Simulation summary

Task: estimate the PBEsol result for the pyrite-type platinum diantimonide(111) surface (Pa-3) (3.7 Å film) (remark: doubtful: the cells may differ in a second way, such as a distortion that only some of them made, so their differences needn't come from the stated change).
Answer: surface energy per unit area 0.70 J/m²

Q: What does PET-OMat-S (machine-learned potential) give for the LaAuSb2(100) surface (P4/nmm) (4.4 Å film)?
A: The surface energy per unit area is 0.60 J/m².

Task: estimate the r2SCAN result for the α-gallium oxide(0001) surface (9.0 Å film).
Answer: surface energy per unit area 1.27 J/m²

Q: What does vdW-DF2 give for the TiWSi4(110) surface (F222) (4.0 Å film) (remark: doubtful: it includes the strain energy of another functional's geometry)?
A: The surface energy per unit area is 1.43 J/m².

Q: What does CHGNet 0.3.0 (machine-learned potential) give for the ordered Mg0.5Cd0.5Te(11-20) surface (P3m1) (4.6 Å film)?
A: The surface energy per unit area is 0.15 J/m².

Q: What does PET-OMat-S (machine-learned potential) give for the Hg2PBr(11-20) surface (R3m) (8.6 Å film)?
A: The surface energy per unit area is 0.02 J/m².

Q: What does PBEsol give for the beta-silicon nitride(0001) surface (P6_3/m) (4.4 Å film)?
A: The surface energy per unit area is 3.04 J/m².
When Si3N4 (phase not stated) is measured, the mean surface energy is 1.8 J/m² (powder, clean, not oxidised).

Q: What does rigid-ion Morse (force field) give for the CaZn3O4(010) surface (Amm2) (11.8 Å film) (remark: doubtful: the cells may differ in a second way, such as a distortion that only some of them made, so their differences needn't come from the stated change)?
A: The surface energy per unit area is 0.80 J/m².

Q: What does SevenNet-0 (machine-learned potential) give for the C54 titanium disilicide(010) surface (Fddd) (4.1 Å film)?
A: The surface energy per unit area is 1.58 J/m².

Q: What does RPBE give for the Pb2SnSe3(11-20) surface (P-3m1) (6.4 Å film) (remark: doubtful: it includes the strain energy of another functional's geometry)?
A: The surface energy per unit area is 0.34 J/m².

Task: estimate the MACE-MPA-0 (machine-learned potential) result for the (001) surface of Ru2Al3 (I4/mmm) (14.3 Å film).
Answer: surface energy per unit area 1.45 J/m²

Task: estimate the PBE result for the MnFe2Co(110) surface (P4mm) (4.0 Å film).
Answer: surface energy per unit area 2.46 J/m²

Q: What does PBE give for the L12 PtNi3(111) surface (Pm-3m) (8.3 Å film) (remark: doubtful: it includes the strain energy of another functional's geometry)?
A: The surface energy per unit area is 1.70 J/m².

Q: What does r2SCAN give for the molybdenum phosphide(11-20) surface (P6_3/mmc) (6.4 Å film) (remark: doubtful: it includes the strain energy of another functional's geometry)?
A: The surface energy per unit area is 2.21 J/m².

Task: estimate the LDA result for the AgCuBr2(11-20) surface (P3m1) (6.3 Å film) (remark: doubtful: it includes the strain energy of another functional's geometry).
Answer: surface energy per unit area 0.15 J/m²

Task: estimate the revPBE+D3(BJ) result for the CaBi2(001) surface (Cmcm) (11.3 Å film).
Answer: surface energy per unit area 0.96 J/m²

Task: estimate the PBEsol result for the (11-20) surface of GaAlPSb (P3m1) (4.1 Å film).
Answer: surface energy per unit area 0.46 J/m²

Task: estimate the PBEsol result for the tin(001) surface (Fm-3m) (9.5 Å film).
Answer: surface energy per unit area 0.43 J/m²
Experimentally, Sn (phase not stated) has a mean surface energy of 0.68 J/m² (at melting point).

Q: What does PBE give for the ordered Ta0.5Nb0.5C(11-20) surface (R-3m) (6.3 Å film) (remark: doubtful: it includes the strain energy of another functional's geometry)?
A: The surface energy per unit area is 3.25 J/m².

Q: What does MACE-MPA-0 (machine-learned potential) give for the MnTiAsSb(11-20) surface (P3m1) (7.5 Å film)?
A: The surface energy per unit area is 1.11 J/m².

Q: What does PET-OMat-S (machine-learned potential) give for the (11-20) surface of TiS (P-6m2) (8.2 Å film)?
A: The surface energy per unit area is 1.42 J/m².

Task: estimate the MACE-MPA-0 (machine-learned potential) result for the (001) surface of W4Mo3 (I4/mmm) (11.0 Å film).
Answer: surface energy per unit area 4.03 J/m²

Task: estimate the PET-MAD-S 1.6 (machine-learned potential) result for the (11-20) surface of ScAlN2 (R-3m) (4.5 Å film).
Answer: surface energy per unit area 3.28 J/m²

Task: estimate the rev-vdW-DF2 result for the HfNbC2(11-20) surface (R-3m) (6.4 Å film) (remark: doubtful: it includes the strain energy of another functional's geometry).
Answer: surface energy per unit area 3.68 J/m²